Computed values

With r2SCAN, we obtain for MoB$_2$O$_6$ (space group C2, no. 5) a G-modulus of 21 GPa and an E of 50 GPa.
With PBEsol, we obtain for Bi (space group I4/mcm, no. 140) a G-modulus of 14 GPa and an E of 40 GPa. In the lab, Bi (R-3m) shows a Young's modulus of 31.4 GPa (293 K). In the lab, Bi (rhombohedral, R-3m) shows a shear modulus of 12.411 GPa.
With r2SCAN+rVV10, we obtain for Al$_2$IrO$_6$ (space group P-31m, no. 162) a G-modulus of 48 GPa and an E of 119 GPa.
With r2SCAN, we obtain for Zr2O2Te (space group I4/mmm) a G-modulus of 72 GPa and an E of 186 GPa.
With r2SCAN, we obtain for Co$_6$ZnAl (space group P4/mmm, no. 123) a G-modulus of 91 GPa and an E of 235 GPa.
Calculations on Cu$_2$ZnO$_2$ (space group P2$_1$2$_1$2$_1$, no. 19) with r2SCAN+rVV10 yield a G-modulus of 18 GPa and an E of 46 GPa.
With r2SCAN, we obtain for Zr3NbWMoB2N4 (space group Amm2) a G-modulus of 177 GPa and an E of 441 GPa.
With r2SCAN+U, we obtain for Cr4Ti5Si3O20 (space group P1) a G-modulus of 84 GPa and an E of 214 GPa.